| formula | space group | case | functional | remark | result |
|---|---|---|---|---|---|
| CN3Nb4Ru4 | I4mm | - | PBEsol | - | DOS near EF (about ±0.4 eV) 0.685 states/eV per atom |
| ordered Si0.5Sn0.25Ge0.25 | C2/m | - | BLYP | doubtful: a label or description may not fit the structure that was computed | DOS near EF (about ±0.2 eV) 0.525 states/eV per atom |
| La2HfRh4Sn3 | P-4m2 | - | PET-MAD-S 1.6 (machine-learned potential) | - | V/N 21.8 Å3/atom |
| Ba2HgMgO4 | P2/m | - | PBEsol | - | calculated band gap 1.90 eV |
| CuMg2Sr | Cmcm | - | LAK | - | calculated band gap 0.00 eV |
| wolframite-type O4ScTa | - | -1.2% uniaxial strain along [010] | evGW0@r²SCAN | - | calculated band gap 6.42 eV |
| C5H5NO3 | Pnma | at 1 GPa | mBJ | - | calculated band gap 4.54 eV |
| Ag2Co2Ni | I4mm | - | HSE06 | doubtful: it includes the strain energy of another functional's geometry | formation enthalpy 0.12 eV/atom |
| CrGaIr | P3m1 | - | MACE-MPA-0 (machine-learned potential) | - | V/N 13.8 Å3/atom |
| HgPb3S4 | P4/mmm | - | LDA | - | DOS near EF (about ±0.2 eV) 0.134 states/eV per atom |
| Ag5Pt3 | Cmmm | +2.25% shear strain between [100] and [010] | EAM (force field) | - | strain energy 1.270 meV/atom; shearing stress 1.163 GPa |
| Cr2Hf5N3 | R-3m | - | PET-OMat-S (machine-learned potential) | - | V/N 14.7 Å3/atom |
| PbTiGeO5 | C2/c | - | r2SCAN | - | conduction-band effective mass 1.21 m0 |
| BeZn3Se4 | I-42m | - | r2SCAN | - | bulk modulus K 70 GPa |
| Al9Cu4Rh2 | P-3m1 | - | r2SCAN | - | mass per unit volume 5.229 g/cm³; mean nearest-neighbour distance 2.463 Å; a-axis lattice constant 4.139 Å; c lattice constant 15.05 Å; average distance from the Rh site to its 11 nearest neighbors 2.607 Å |
| CuNiRhRu | Cmm2 | - | HSE06 | - | V/N 12.7 Å3/atom |